DFT results

RuAl (ruthenium monoaluminide) (Pm-3m, No. 221), randomly placed Ru vacancies, 2.8 per 100 lattice sites, or 6% of the Ru sites, atoms at rest, averaged over directions | LDA + Kubo-Greenwood on PBEsol geometries (remark: not checked against measurements) | residual electrical resistivity 18.8 μΩ cm | ratio of residual resistivity ρ_0 to defect content 6.6 μΩ cm per % of sites
V_O near the interface of m-HfO2 (001) over amorphous SiO2, 3.4 Å into the amorphous SiO2 from interface 1, at a site bonded to 2 Si | HSE (remark: one site in one model; one charge is only metastable; this method missed its lab check; includes rebonding) | mass-weighted distortion ΔQ (0/-2) 20.6 amu^½ Å
a-InZnO (In:Zn = 1:3), Zn atom (neighbours O at 1.88, 1.90 and 2.39 Å; H at 1.75 Å; nearest metal Zn at 2.70 Å; 1.75 Å from the defect) at an O vacancy holding one H (charge +1; as H on metal; the missing O was bonded to 2 In and 2 Zn; nearest metals In at 2.1 Å, Zn at 2.2 Å, In at 2.5 Å, Zn at 2.7 Å and Zn at 2.7 Å) | r²SCAN (remark: such values missed their lab check; a learned potential made the glass; the sign means little, as η is near 1) | nuclear quadrupole coupling constant C_Q of ⁶⁷Zn -38.9 MHz | quadrupolar asymmetry parameter η_Q 0.92
H interstitial in low-density amorphous InGaZnO4 (5.24 g/cm³), 168-atom sample no. 8, Fermi level at the conduction band minimum, against ½H2 | HSE (remark: a learned potential made the glass; not checked against measurements; includes a lasting rearrangement of the glass) | energy of formation at the most favourable site as a hydroxyl group with two neighbouring trapped electrons (charge -1) 0.16 eV
gas-phase reaction YCp2(OiPr) → YCp2 + OiPr | CCSD(T)//PBE0-D3(BJ) (remark: not checked against measurements; the program warned about an electronic state) | BDE at 298 K 495.9 kJ/mol
bare, unpassivated (100) TiN, Si atom (in H9NSi3; bonded to 3 H and N) of reacted trisilylamine (rearranged), coverage 0.86 per nm² | r2SCAN ΔSCF on r2SCAN+rVV10 geometries (remark: not checked against measurements; other products may be lower) | ΔBE(Si 2p3/2) vs. Si bonded to 3 H and N in SiH3(NSi2H6)(g) (adsorbate-free surface work function added) -2.53 eV | initial-state part of the Si 2p3/2 shift (relative to Si bonded to 3 H and N in gaseous SiH3(NSi2H6), after adding the adsorbate-free surface's work function) -0.51 eV | final-state (screening) part of the Si 2p3/2 shift (relative to Si bonded to 3 H and N in gaseous SiH3(NSi2H6), after adding the adsorbate-free surface's work function) -2.02 eV
Si(001)-2×1 surface without adsorbates, band of the wag of SiH2 bonded to Ge and Si (one mode per cell) at the reacting site after the step Si2H6(g) → Si2H5* + H* (at neighbouring atoms of two dimers in one row (bare Si and bare Ge)), 2.4 nm² cell | r2SCAN+rVV10 (remark: the product may have lower forms) | weight of the assigned motion in the band 73 %
RuTiGe (Ima2, No. 46), r2SCAN structure, axes c < a < b | r²SCAN | Sharvin conductance per unit area through the (111) plane 0.193 ×10¹⁵ S/m²
H2S adsorbed on fluorinated bixbyite Y2O3(111), with 9.3 F per nm², coverage 0.52 per nm², intact | r2SCAN+rVV10 (remark: one of several forms of this termination; at best metastable, as a reacted form is lower in r2SCAN+rVV10) | shortest S-Y bond length between adsorbate and surface 3.02 angstrom | largest change in S–H bond distance upon adsorption 0.004 angstrom
Si3N4 (trisilicon tetranitride), recoiling N atom, β-Si3N4 structure, off the threefold axes, bonded to 3 Si, 182-atom cell at 0 K, kicked about 3° off [-1010], 55° from pointing at a bonded neighbour, on a line that passes 0.5 Å from the N atom 4.1 Å ahead, one trajectory after a recoil of 17.2 eV | r2SCAN molecular dynamics | time at which the potential energy reaches its maximum 67.3 fs | distance between the recoiling atom and its original site at the time of maximum PE 3.14 angstrom | shortest N-N interatomic distance in the supercell during the trajectory 1.32 angstrom | closest approach between any nitrogen atom and any silicon atom in the cell 1.48 angstrom | shortest Si-Si interatomic distance in the supercell during the trajectory 2.65 angstrom
gas-phase dissociation TiCl3(OPh) → TiCl3 + OPh | PBE0-D3(BJ)//ωB97X-D3(BJ) (remark: not checked against measurements) | D_0 3.17 eV
gaseous WOBr3, 10 Pa in 100 Pa of N2 | unimolecular rate theory on r2SCAN-D4//PBE0-D3(BJ) (remark: the same calculation in ωB97M-V missed its lab check on main-group rates; a ground state's spin is unsure) | log10(k_max / s⁻¹) for total one-step unimolecular decomposition at 100 °C, with k_max an upper bound -28.1 | log10(k_max / s⁻¹) for total one-step unimolecular decomposition at 200 °C, with k_max an upper bound -18.9 | log10(k_max / s⁻¹) for total one-step unimolecular decomposition at 300 °C, with k_max an upper bound -13.1 | log10(k_max / s⁻¹) for total one-step unimolecular decomposition at 400 °C, with k_max an upper bound -9.2 | temperature for an upper-limit total one-step unimolecular decomposition rate of 0.01 s⁻¹ 745 °C
freestanding HfO2 membrane with (-111) faces and 2 cation layers, derived from the monoclinic P21/c polymorph, with 4 H2O taken up on each face per 44 Å² cell | one-shot HSE06 on r2SCAN+rVV10 orbitals and geometries (remark: not checked against measurements) | E_form from bulk monoclinic P21/c and free molecular H2O at 0 K -204.0 meV per cation
free-standing (211) slab of antipolar orthorhombic (Pbca) ZrO2 with 3 cation layers, indexed on a 10.1 × 5.3 × 5.1 Å cell, bare | r2SCAN+rVV10 (remark: not checked against measurements) | surface stress along the 7.32 Å cell edge (tensile positive) 3.53 N/m | surface stress perpendicular to the 7.32 Å cell edge (tensile positive) 3.66 N/m | unsigned shear surface stress along the cell's 7.32 Å side 0.13 N/m
Ge on In's site beside a vacancy of Se in free-standing monolayer InSe | dielectric-dependent range-separated hybrid r2SCAN (remark: the defect holds the carrier little better than the perfect sheet does; such values missed their lab check) | ε(2+/+) − E_v 0.03 eV | E_c − ε(2+/+) 3.15 eV | CTL (+2/+1) w.r.t. vacuum -6.92 eV
polar Pca2₁ HfO2 containing Co on 9.38% of cation sites together with compensating O-site vacancies on 4.69% of O sites, stress-free, one quasi-random Hf29Co3O61 cell, single domain, axis 1 the long one and 3 along the polarization as counted from fluorite | r²SCAN (remark: not checked against measurements) | piezoelectric coefficient d33 -1.5 pm/V | piezoelectric coefficient d31 -0.1 pm/V | piezoelectric coefficient d32 -1.9 pm/V | piezoelectric coefficient d15 1.6 pm/V | piezoelectric coefficient d24 12.2 pm/V | d33,f of a substrate-clamped film along the c axis -2.21 pm/V
gas-phase dissociative electron attachment e⁻ + GeH(OMe)2 → Ge(OMe)2 + H⁻ | CCSD(T)//ωB97X-D3(BJ) (remark: not checked against measurements) | 0 K thermochemical limit for the reaction 0.34 eV
F-loss channel forming TiF3(PH3)⁻ in DEA to gaseous TiF4(PH3) | B2GP-PLYP-D3(BJ)//ωB97X-D3(BJ) (remark: not checked against measurements) | 0 K thermochemical limit for the reaction 4.92 eV
gaseous TaCl2I, name: dichloroiodotantalum | ωB97M-V without VV10//ωB97X-D3(BJ) (remark: a ground state's spin is unsure) | μ 0.81 D
GaMe3 adsorbed on bare α-quartz SiO2(0001), closed by siloxane bridges, coverage 0.70 per nm², intact | r2SCAN+rVV10 | adsorption-induced deformation energy of the surface 0.02 eV | E(adsorbate in adsorbed geometry) − E(relaxed free adsorbate) 0.03 eV | adsorbate-surface interaction energy relative to the deformed fragments -0.54 eV | nonlocal dispersion contribution to the adsorption energy -0.30 eV
a single Ru adatom at a B step (with a triangular microfacet), with In in every third site of its edge, of Ru(0001) | r2SCAN+rVV10 (remark: this method missed its lab check on barriers; the adatom is metastable, as it's lower once it enters or rearranges the surface; the program warned about an electronic state; functionals disagree on its spin; the slab's magnetism may be an artefact; the added element's arrangement is assumed) | E_a for hopping on the upper terrace 0.637 eV | barrier to adatom hopping along the ascending step edge, on the lower terrace side 1.175 eV | saddle-point energy for hopping down the step relative to the terrace-diffusion saddle point 0.461 eV | excess energy of the exchange-descent transition state over the terrace-diffusion transition state -0.013 eV
the intermediate in the aqueous oxidation of the Si-Si bond of SiF-Si at a corner of a ten-atom cage cut from silicon and capped with H, as on a (111) face (a cluster model of silicon) by H2O2, 3 further explicit waters, etchant at 1 mol/L, multistep oxidation; at this point: adduct | B3LYP-D4/C-PCM | r(Si–Si_leaving) 2.464 angstrom | Si–O bond distance (new bond) 1.760 angstrom | angle between the newly formed bond and the leaving-group bond 78 degrees
W (Im-3m), in compression along [111], other stresses relaxed | r²SCAN | compressive load per unit instantaneous area at 12% axial shortening 87.3 GPa | compressive load per unit instantaneous area at 14% axial shortening 112.0 GPa | compressive load per unit instantaneous area at 16% axial shortening 140.0 GPa
CHCCCHCHC adsorbed on Ni/Si-terminated NiSi(111) | RPBE//rev-vdW-DF2 (remark: the same calculation in rev-vdW-DF2 missed its lab check) | formation energy (reference species: CH4(g), H2(g)) 9.73 eV